Calculated properties

DFT-r2SCAN predicts that luzonite Al$_{0.25}$Ga$_{0.75}$As (remark: doubtful: it includes the strain energy of another functional's geometry) has a ΔE$_{mix}$ vs. F$\bar{4}$3m AlAs and F$\bar{4}$3m GaAs of 2.677 meV/atom.
GFN1-xTB (tight binding) gives ordered Al$_{0.75}$Ga$_{0.25}$As [P$\bar{4}$3m] a ΔE$_{mix}$ vs. F$\bar{4}$3m AlAs and F$\bar{4}$3m GaAs of -22.56 meV/atom.